Simulation summary

With r2SCAN+U and HSE06, we obtain for monoclinic H2 Mn1 O8 S2 (P2_1/c, #14) an ε(0) of 5. Calculations on monoclinic Ba2 O6 Pr1 Ru1 (C2/m, #12) with r2SCAN and HSE06 yield an ε(0) of 28. Calculations on Ca4Al6O13 (I-43m) with r²SCAN yield an ε(0) of 6. With r2SCAN+rVV10 and PBEsol+U, we obtain for tetragonal Cs1 Mn1 Sb1 (P4/nmm, #129) an ε(0) of 12.